{"formula": "ordered W₀.₅Mo₀.₅S₂", "sg": "P-3m1, trigonal", "case": "Moᵢ⁰ center, 48-atom cell", "xc": "PBE+D3(BJ)", "remark": "doubtful: the moment doesn't fit the electron count, so bands are partly filled on this k-mesh", "total spin moment m_s of the cell [Bohr magnetons]": 0.875, "max. atomic spin moment m_s [Bohr magnetons]": 0.219}
{"formula": "Sb2Se2Te", "case": "sheet, under -1.6% of biaxial strain in its plane", "xc": "HSE06 hybrid DFT", "remark": "doubtful", "CBM depth below vacuum [eV]": 4.3}
{"formula": "MnTiSrBaO₆", "sg": "Pmmm, orthorhombic", "xc": "rSCAN", "max. atomic spin moment m_s [Bohr magnetons]": 2.732}
{"formula": "YNbO4", "sg": "P21", "xc": "DFT-LDA", "remark": "doubtful: it includes the strain energy of another functional's geometry", "formation energy from the elements [eV per atom]": -3.5}
{"formula": "ordered Sr₀.₂₅Ca₀.₇₅CdBr₄", "case": "two-dimensional crystal", "xc": "DFT (PBE)", "mixing enthalpy ΔH_mix with respect to CaCdBr₄ and SrCdBr₄ in the same 2D structure [meV/atom]": 0.620}
{"formula": "NiAl", "case": "(110) film, about 12 Å thick, with Sn for the outermost Al", "xc": "DFT (PBEsol)", "WF [eV]": 4.3}
{"formula": "ordered Si₀.₅Ge₀.₅O₂", "sg": "Cmmm, orthorhombic", "case": "V(Ge)⁰ center, under -2.25% of biaxial strain in the (001) plane ({001} on the underlying tetragonal axes), 24-atom cell, from the pure elements", "xc": "DFT (PBEsol)", "formation energy E_f [eV]": 11.0}
{"formula": "ordered TlCl₀.₅Br₀.₅", "sg": "R-3m, rhombohedral", "xc": "DFT (PBEsol)", "shear modulus (VRH average) [GPa]": 7.44, "Young's modulus E in the Hill approximation [GPa]": 20.11, "elastic stiffness constant C11 [GPa]": 32.82, "elastic stiffness constant C12 [GPa]": 14.71, "elastic stiffness constant C13 [GPa]": 20.47}